Compound, Space group, Case, Method, Remark, Result
In₄AsP₃, "P-43m, No. 215", "Wᵢ defect, an ordered alloy", r²SCAN+rVV10 with HSE06 band edges, a lower state may be missing; a charge may not be stable; a further charge may be stable, most positive stable charge 4 e
gaseous SbH2(SH), -, name: dihydrido(sulfanyl)antimony, CCSD(T)//ωB97X-D3(BJ), not checked against measurements, first vertical ionization energy 9.60 eV; IP_ad 8.97 eV; EA (adiabatic) 0.47 eV; vertical detachment energy of the anion 1.16 eV
substitutional nitrogen impurity (N_O) in amorphous Ga₂O₃, -, "at an O site originally bonded to Ga at 1.81 Å, Ga at 1.87 Å, Ga at 1.92 Å", HSE06, "a learned potential made the glass; not checked against measurements, and a related check on crystals missed; one site in one model", (+1/-1) thermodynamic transition level above the valence band edge 1.86 eV
"amorphous multicomponent oxide with In, Ga and Zn cations in a mole ratio of 2:1:1", -, "In atom (neighbours O at 2.13, 2.15, 2.16, 2.17, 2.21 and 2.56 Å; nearest metal Ga at 3.03 Å; 4.56 Å from the defect) at an O vacancy (charge +1; the missing O was bonded to 1 In, 1 Ga and 1 Zn; nearest metals Ga at 1.6 Å, In at 2.3 Å, Zn at 2.6 Å, Ga at 3.4 Å and Zn at 3.5 Å)", r2SCAN, a learned potential made the glass; this form is never the stable one in HSE06, local s spin magnetization inside the PAW sphere 0.002 electrons; p-orbital spin population in the atom's PAW sphere 0.001 electrons; spin-up minus spin-down d occupation in the atom's PAW sphere 0.000 electrons
wurtzite AlN alloyed with La at 33.3% of the cation sites, -, "(0001) film at 0% biaxial strain, one quasi-random Al32La16N48 cell, single domain", PBEsol, not checked against measurements, "e33 piezoelectric coefficient 1.30 C/m²; e31 piezoelectric coefficient -0.87 C/m²; e15 piezoelectric coefficient -0.85 C/m²; effective piezoelectric stress coefficient e31,f of a clamped film -1.45 C/m²"
H-terminated Si(100)-(2×1) with one H per dimer atom, -, "reaction Si-H* + MgCp2 → Si-Mg(C5H5)* + CpH (ligand exchange on a hydrogen-ended surface), 1.18 nm² cell", rev-vdW-DF2//r²SCAN+rVV10, not checked against measurements, "E_ads of the unreacted molecule (negative = bound) -0.47 eV; energy of the separated products relative to the separated reactants 0.51 eV; ΔE_rxn from the separated reactants to the adsorbed products, prior to desorption 0.18 eV; ΔE_des of the gaseous product 0.33 eV"
interstitial F atom beneath the C54-TiSi₂(111) surface with Si termination, -, "axes a < b < c, the most weakly bound atom of an adsorbed layer of 10.3 F atoms/nm² (7 per cell), with the others left on the surface, most stable site 2.15 to 4.3 Å deep", rev-vdW-DF2, "the clean surface is partly reconstructed; the layer reconstructs the surface, and other reconstructions may be lower; metastable, as a structure with a displaced host atom lies lower", largest atomic displacement in the host lattice caused by all the cell's fluorine atoms together 1.83 Å; total host strain energy E_strain from all F atoms in the cell 4.56 eV
"free-standing ZrO₂ slab (parent phase: polar orthorhombic Pca21, orientation: (001), cation layers: 6)", -, "polar axis c, with 4 H2O taken up on each face per 27 Å² cell, faces named by its polarization as cut", one-shot HSE06 on r²SCAN+rVV10 orbitals and geometries, "not checked against measurements; the film left that phase as it relaxed, and what it became depends on the search; some molecules are loosely bound and turn easily; sensitive to the arrangement of H; the k-mesh can miss a band edge", ionisation potential at the positive polar surface 6.14 eV; VBM depth below the vacuum level of the negative polar face 7.65 eV; electron affinity (positive polarization face) 1.00 eV; depth of the conduction band minimum below the vacuum level of the negative polar face 2.51 eV; computed bandgap (counting any surface states) 5.14 eV
carbon-doped oxide (SiCOH) with one CH3 per Si (amorphous Si₂₂C₂₂O₃₃H₆₆ model), -, "one CH4 molecule, at one cell's bottleneck, centred 1.88 Å from the nearest atom of the undisturbed glass, closest contact H to H 2.06 Å", transition-state theory on r²SCAN+rVV10, "not checked against measurements; the glass is a bond-switching model; what the saddle joins is unconfirmed; the top is approximate, as no saddle converged; uncertain by an order of magnitude or more; a real film may be far more permeable", "log_10 of the 25 °C dilute-gas permeability through that cell, expressed in mol s⁻¹ m⁻¹ Pa⁻¹ -20.0; log_10 of the 200 °C dilute-gas permeability through that cell, expressed in mol s⁻¹ m⁻¹ Pa⁻¹ -17.8; log_10 of the 400 °C dilute-gas permeability through that cell, expressed in mol s⁻¹ m⁻¹ Pa⁻¹ -16.6"
AlH(Me-amd)* on Ru(0001), -, "Me-amd: N,N'-dimethylacetamidinate", optB88-vdW//rev-vdW-DF2, the same calculation in rev-vdW-DF2 missed its lab check, formation energy w.r.t. Al(s) + CH₄(g) + NH₃(g) + H₂(g) 0.80 eV
"Ir(111), with a quarter layer of O in fcc hollows (2×2)", -, "surface O atom (bonded to Ir, and to Si of the adsorbate; 0.8 Å above the adsorbate-free surface's top heavy atom) beside reacted Si(OEt)4 (split into C6H15O3Si (on Ir and O) and C2H5O (on Ir)), coverage 0.98 per nm²", r²SCAN+rVV10, other products may be lower, oxygen–iridium bond length 1.99 Å; O–Si bond length to the adsorbate 1.59 Å
the gas-phase dissociation Sb(CF3)Cl2⁻ → Sb(CF3)Cl + Cl⁻, -, -, ωB97M-V//ωB97X-D3(BJ), not checked against measurements, ΔE of dissociation at 0 K 1.75 eV
amorphous SiO₂ with 4.1×10¹⁴ OH/cm², -, "reaction [C5H15N2Si]* + Ru(tmm)(CO)3 → [C5H15N2Si]Ru(tmm)(CO)2* + CO (Ru(tmm)(CO)3 = tricarbonyl(trimethylenemethane)ruthenium) at a full inhibitor layer of tris(dimethylamino)(methyl)silane (bound by SiMe(NMe2)3 + H* → SiC5H15N2* + C2H7N; 1.4 per nm²), less one molecule per cell,, 1.45 nm² cell", r²SCAN+rVV10, not checked against measurements; one patch of a glass that a learned potential made; the slab has a lower form, adsorbed-product state energy with respect to the isolated reactants 0.76 eV; reaction energy between isolated reactants and isolated products 1.01 eV
"CO adsorbed on AlN(0001), with NH2 on three in four of the top Al atoms and NH3 on the rest", -, "coverage 1.00 per nm², intact", r²SCAN+rVV10, the slab has an unscreened polarization field, "Q_Bader(adsorbate), net -0.02 e; adsorbate-induced shift of the vacuum level 0.05 eV"
"(11-20)-cut slab of B4 (wurtzite, P63mc) GaN with 10 cationic layers and vacuum on both sides", -, "at -2% biaxial strain, bare", PBEsol on r²SCAN+rVV10 geometries, not checked against measurements, "surface energy (mean of both faces, relative to the equally strained crystal) 1.96 J/m2; energy relative to the bulk wurtzite (P63mc) phase without strain 356.4 meV per cation; energy of the equally strained crystal that it was cut from relative to the bulk wurtzite (P63mc) phase without strain 20.5 meV per cation; absolute vacuum-level difference between the two surfaces 0.00 eV"
"amorphous multicomponent oxide with In, Ga and Zn cations in a mole ratio of 1:1:2", -, "O atom (neighbours In at 2.11 Å (which has 4 O), Zn at 2.18 Å (4 O), Zn at 2.23 Å (5 O), In at 2.28 Å (5 O); 2.64 Å from the defect) at an O vacancy (charge +1; the missing O was bonded to 2 In and 1 Ga; nearest metals Ga at 1.8 Å, In at 2.2 Å, In at 2.2 Å, Ga at 3.3 Å and Ga at 3.5 Å)", r2SCAN, a learned potential made the glass; it may ionize in a larger cell; this form is never the stable one in HSE06, local s spin magnetization inside the PAW sphere 0.007 electrons; p-orbital spin population in the atom's PAW sphere 0.048 electrons
sinoite (disilicon dinitride oxide), -, "Sb_Si defect, charge 0, spin 1/2, about C1 symmetry, nucleus: Sb with 1 O at 1.98 Å and 3 N at 1.99 to 2.02 Å, part of the defect and with the most spin", HSE06, the isotropic part lacks core polarization, antimony-121 hyperfine interaction tensor eigenvalue of least magnitude 8750 MHz; antimony-121 hyperfine interaction tensor eigenvalue of second-largest magnitude 8840 MHz; largest-magnitude principal value of the ¹²¹Sb hyperfine tensor 9253 MHz
bare W(110) slab, -, "HfCl4 adsorbed on a full inhibitor layer of trimethoxy(phenyl)silane (bound by SiPh(OMe)3 → SiC9H13O3* + ½ H2; 1.3 per nm²), less one molecule per cell,, 1.48 nm² cell", transition-state theory on rev-vdW-DF2//r²SCAN+rVV10, not checked against measurements; with estimated vibrations, Arrhenius parameter Ea of molecular desorption at 250 °C 2.70 eV; log10 of the rate constant for non-dissociative desorption in s⁻¹ at 150 °C -13.8; log10 of the rate constant for non-dissociative desorption in s⁻¹ at 250 °C -7.7; log10 of the rate constant for non-dissociative desorption in s⁻¹ at 350 °C -3.5
the gas-phase dissociative ionization e⁻ + InMe(PH3) → InMe⁺ + PH3 + 2 e⁻, -, -, B2GP-PLYP-D3(BJ)//ωB97X-D3(BJ), not checked against measurements, 0 K thermochemical threshold energy 7.50 eV
a Si dangling bond (backed by three O) near the interface of SiO2 on Si(110), -, "4.3 Å into the amorphous SiO2 from interface 2, total charge 0, reaction: Si• + HF → Si-F + H", LC-ωPBE + transition-state theory with a kT/h prefactor, "one path at one site in one model; the released atom ends up bonded, not free; may include a change elsewhere in the stack; the reactants have a lower arrangement; not checked against measurements", log10 of the forward rate constant (s⁻¹) from the ZPE-corrected barrier at 125 °C 5.2; log10 of the forward rate constant (s⁻¹) from the ZPE-corrected barrier at 400 °C 8.6
"bare silicon (001) wafer surface, 2×1 reconstructed", -, "reaction PH3(g) → PH2* + H* (dissociative adsorption) at the two atoms of one dimer (bare Ge and bare Ge), 2.36 nm² cell", rev-vdW-DF2//r²SCAN+rVV10, not checked against measurements; the adsorbed state is at another site, E_ads of the unreacted molecule (negative = bound) -1.13 eV
a-InGaZnO₄ model prepared by cooling at 3 K/ps, -, "Ga atom (bonded to 5 O; 3.41 Å from the defect) at an O vacancy holding two H (charge 0; as two H on metals; the missing O was bonded to 1 In, 1 Ga and 1 Zn; nearest metals Zn at 2.1 Å, In at 2.1 Å, Zn at 2.7 Å, Ga at 3.0 Å and Ga at 3.1 Å)", r2SCAN, not checked against measurements; a learned potential made the glass; with the core hole its sign may differ, "initial-state Ga 1s core-level binding energy shift relative to the Ga average in the defect-free film 0.20 eV; ΔEB(Ga 1s, initial state) with respect to the same site in the defect-free cell 0.12 eV"
β-Si3N4(0001) with 6.0 F and 6.0 NH per nm², -, "reaction Si* + F* + Hacac(g) → Si(acac)* + HF(g) at a top Si atom (originally bonded to 3 N and 1 F), 1.50 nm² cell", RPBE//r²SCAN+rVV10, not checked against measurements, ligand-uptake reaction energy 1.39 eV
polar orthorhombic (Pca21) Hf0.5Zr0.5O2 with Be on 3.12% of the cation sites and compensating vacancies on 1.56% of the O sites, -, "stress-free, one quasi-random Zr16Hf15BeO63 cell, uniform polarization reversal through the tetragonal structure", PBEsol, not checked against measurements, "energy barrier to polarisation reversal, ΔEb 38.6 meV per formula unit; ΔE(reversed − initial), same dopant site occupancy 15.9 meV per formula unit; c-axis spontaneous polarization, half the polarization change on switching 47.6 μC/cm²"